DFT results

HSE06 hybrid DFT gives C on O's site next to Sr on Zr's site in monoclinic ZrO2 (P21/c) (charge +1, spin 1/2, on the O site with 3 Zr at a mean 2.09 Å, about C1 symmetry, nucleus: O with 1 C at 1.44 Å and 4 Zr at 2.24 to 2.71 Å, 1.44 Å from the atom with the most spin) (remark: this charge is never the stable one) a ¹⁷O A-tensor eigenvalue of smallest magnitude of 1.83 MHz, a ¹⁷O principal hyperfine coupling constant (middle by magnitude) of 3.30 MHz, a principal component of A(¹⁷O) with the largest absolute value of -23.4 MHz and a core spin-polarisation contribution to A_iso(¹⁷O) of 5.61 MHz.